Simulation summary

formula	space group	method	theoretical band gap E_g [eV]
Ag2SiF8	C2/m	HSE06	2.5